Computed values

clean W(110), reaction HfCl4 → HfCl3* + Cl* at a full inhibitor layer of (dimethylamino)dimethyl(3,3,3-trifluoropropyl)silane (bound by SiMe2(C2H4CF3)(NMe2) → SiC6H13NF3* + CH3*; 1.3 per nm²), less one molecule per cell,, supercell area 1.48 nm², p_gas = 10 Pa / transition-state theory on r²SCAN+rVV10 (remark: not checked against measurements; the product can fall back, so it assumes a further step that takes 1 s; with estimated vibrations) / log10 of the site-normalized net reaction rate in s⁻¹ at 150 °C, with competing channels neglected: 1.9 / log10 of the site-normalized net reaction rate in s⁻¹ at 250 °C, with competing channels neglected: 1.6 / log10 of the site-normalized net reaction rate in s⁻¹ at 350 °C, with competing channels neglected: 1.5